Computed values

A neutral In vacancy in In4GaAs5 (space group I-4) (40-atom cell, from the pure elements) was studied in PET-OMat-S (machine-learned potential), where its formation energy equals 2.94 eV.

YRh2Bi2 (space group Pmmn, No. 59) was studied in PET-MAD-S 1.6 (machine-learned potential), where its formation energy equals -0.52 eV/atom.

Within HSE06, Fe3Sn4 (space group C2/m, No. 12) is found to have a density of states within about 0.4 eV of the Fermi level of 0.309 states/eV per atom and a largest spin moment on one atom of 2.806 μB.

The (100) surface plane of AgCu2PSe4 (space group I-42m, No. 121) (8.6 Å thick film) was studied in HSE06, where its calculated smallest direct gap equals 1.654 eV.

Within vdW-DF-cx, the (11-20) surface of RbK5P2 (space group P3m1) (5.7 Å film) (remark: doubtful: it includes the strain energy of another functional's geometry) is found to have a surface energy of 0.30 J/m2.

Within HSE06, the (100) surface plane of trinickel silicide (space group I4/mmm, No. 139) (8.7 Å thick film) (remark: doubtful: it includes the strain energy of another functional's geometry) is found to have a surface energy of 2.19 J/m2.

Within r2SCAN, the (11-20) surface plane of Y2CN2O2 (space group P-3m1, No. 164) (3.7 Å thick film) is found to have a surface energy of 0.96 J/m2.

BaLaCuS3 (space group Cmcm) was studied in r2SCAN, where its formation energy equals -2.00 eV/atom.

Within r2SCAN+rVV10, HfTiRh6In4 (space group Amm2, No. 38) is found to have a density of states within about 0.4 eV of the Fermi level of 0.461 states/eV per atom.

Within PBEsol, Sc4Ru2ZnGa (space group R-3m, No. 166) (remark: without LO-TO splitting) is found to have a highest zone-center phonon of 254 cm-1.

The (11-20) surface plane of Hf2NiCu3Ga2 (space group P3m1, No. 156) (4.1 Å thick film) was studied in MACE-MPA-0 (machine-learned potential), where its surface energy equals 1.47 J/m2.

Within TASK, a neutral Fr vacancy in FrSrF3 (space group Pm-3m, No. 221) (35 atoms per supercell) is found to have a net spin moment of the cell of 0.999 μB and a largest spin moment on one atom of 0.048 μB.

The (010) surface plane of Ag2GeS2Te (space group Imm2, No. 44) (11.9 Å thick film) was studied in HISS, where its calculated smallest direct gap equals 1.490 eV.

An ultrathin sheet of neptunium(III) iodide (space group Cmcm, No. 63) (thickness 1 layer) was studied in HSE06+D3(BJ), where its calculated band gap equals 2.78 eV.

CoPt2Ni4 (space group P-1, No. 2) was studied in HSE06, where its calculated band gap equals 0.00 eV.

Within r2SCAN, Pb substituting for Ir in Hf2ZrIrN (space group Cmcm) (1 in 6) is found to have a density of states within about 0.4 eV of the Fermi level of 0.511 states/eV per atom.

Ru2NiCuAl4 (space group I4mm, No. 107) was studied in HSE06, where its density of states within about 0.2 eV of the Fermi level equals 0.203 states/eV per atom.

The (110) surface plane of Mn4FeNi5 (space group C2/m, No. 12) (7.7 Å thick film) was studied in HSE06, where its magnetic moment equals 2.40 μB/atom.

The (11-20) surface plane of LaPtSbO6 (space group P312, No. 149) (10.5 Å thick film) was studied in vdW-DF2, where its electron affinity equals 5.56 eV.

Ce at the Ti position in L12 TiPt3 (space group Pm-3m, No. 221) (1 of 8 replaced) was studied in PBEsol, where its density of states within about 0.4 eV of the Fermi level equals 1.035 states/eV per atom.

Within r2SCAN, the (100) surface plane of lanthanum cobaltate (space group Pnma, No. 62) (8.0 Å thick film) is found to have a work function of 5.05 eV.

RuRhZnSn (space group F-43m, No. 216) was studied in PBEsol, where its volume equals 14.7 Å³/atom.

Within MACE-MPA-0 (machine-learned potential), a neutral O vacancy (site 3 of 6) in Cd3InAlO6 (space group R3m, No. 160) (33-atom cell, chemical potentials of the pure elements) is found to have a formation energy of 2.69 eV.

Within LDA, ScIn2Ga2N5 (space group Cm) is found to have a volume of 13.3 Å³/atom.